Computed values

With PBEsol, we obtain for monoclinic Sr3Zn2P4 [#12] a formation energy per atom of -0.89 eV atom⁻¹. Calculations on Ta6CuSn [Pm-3] with SevenNet-0 (machine-learned potential) yield a volume per atom of 18.0 Å³ per atom. With HSE06, we obtain for YSc3Al4Si4 [Cm] a computed band gap of 0.00 eV. Calculations on orthorhombic Ca2VO3 [#71] with HSE06 yield a formation energy per atom of -2.80 eV atom⁻¹. Calculations on cubic BaSrAlNbO6 [#216] with PET-OMat-S (machine-learned potential) yield a volume per atom of 12.7 Å³ per atom. Calculations on CsRbLi4Cl6 [C2/m] with PBEsol yield an ε_∞ (isotropic average) of 2.769 and a polarization-averaged long-wavelength refractive index of 1.664. With HSE06, we obtain for Na2Al2PoTe3 [Fmm2] (remark: doubtful: it includes the strain energy of another functional's geometry) an enthalpy of mixing ΔH_mix from the I4/mcm end members NaAlPo2 and NaAlTe2 of 2.081 meV per atom. Calculations on monoclinic PdPt3Te4 [#12] with r2SCAN yield a volume per atom of 21.9 Å³ per atom. Calculations on K2LaAgI6 [P-3m1] with PBEsol yield a formation energy per atom of -1.37 eV atom⁻¹. With r2SCAN, we obtain for ZnSiN2 [I-42d] (-1.2% biaxial strain in the (001) plane) a directionally averaged lattice thermal conductivity κ_L at 300 K of 61.45 W/mK, a lattice thermal conductivity perpendicular to the c axis at 300 K of 60.12 W/mK, a c-axis phonon thermal conductivity κ_ph at T = 300 K of 64.09 W/mK and an average lattice thermal conductivity of the isotopically pure crystal at 300 K of 65.09 W/mK. Calculations on In5P4Sb [Cm] (+3% uniaxial strain along [100]) with PBEsol+D3(BJ) yield a volume per atom of 27.0 Å³ per atom. Calculations on FeB-type HfSi [Pnma] (+3.38% shear strain between [010] and [100]) with WC yield a DOS within ~0.2 eV of E_F of 0.232 states/eV per atom. Calculations on orthorhombic Pt4AgTiCu4 [#47] (-3% biaxial strain in the (100) plane) with r2SCAN yield a unit-cell parameter a of 2.951 angstrom, a unit-cell parameter b of 3.461 angstrom, a lattice parameter c of 13.49 angstrom, a mass density of 14.35 g cm⁻³, an average nearest-neighbor distance ⟨d_NN⟩ of 2.619 angstrom and a minimum first-shell distance around Pt of 2.612 angstrom. With r2SCAN, we obtain for GaB3P4 [Cm] an avg. distance from B to its 4 NNs of 2.025 angstrom and an avg. distance from Ga to its 4 NNs of 2.221 angstrom. Calculations on tetragonal Cs2SiCl4Br2 [#139] with LDA yield a C13 of 14.21 GPa, a C33 of 23.55 GPa, a C44 of 12.13 GPa, a ν_H of 0.282, an aggregate compressional wave velocity V_P of 2.828 km s⁻¹ and a v_t (polycrystal) of 1.558 km s⁻¹. Calculations on trigonal Ga4Al2Sb3P3 [#156] with PET-OMAD-S (machine-learned potential) yield an incompressibility of 60 GPa. Calculations on tetragonal HfIn2Al [#119] with PBEsol yield a DOS within ~0.2 eV of E_F of 0.330 states/eV per atom and an average v_F of 6.730 10⁵ m/s. Calculations on Hf4W [I4/m] with PET-OMat-S (machine-learned potential) yield a volume per atom of 21.1 Å³ per atom. With r2SCAN, we obtain for hexagonal TiBC [#194] a mass density of 4.822 g cm⁻³, an average nearest-neighbor distance ⟨d_NN⟩ of 1.886 angstrom, a unit-cell parameter a of 2.817 angstrom, a lattice parameter c of 7.084 angstrom and an average distance from the Ti site to its 12 nearest neighbors of 2.405 angstrom. With HSE06, we obtain for B3 aluminum antimonide (-1% uniaxial strain along [110]) a lowest optical-branch frequency at the BZ center (negative for an imaginary mode) of 320.7 1/cm. With LDA, we obtain for monoclinic YAgSn2S4 [#10] (-2% uniaxial strain along [001]) a volume per atom of 21.5 Å³ per atom. Calculations on monoclinic BiSAt [#11] with r²SCAN+rVV10 yield a conduction-band effective mass of 0.24 mₑ. With HSE06, we obtain for triclinic Ra3Sr3S2O4 [#2] (remark: doubtful: it includes the strain energy of another functional's geometry) a formation energy per atom of -2.31 eV atom⁻¹. With r²SCAN-L, we obtain for orthorhombic TaMoW6 [#65] (remark: doubtful: it includes the strain energy of another functional's geometry) a formation energy per atom of -0.05 eV atom⁻¹.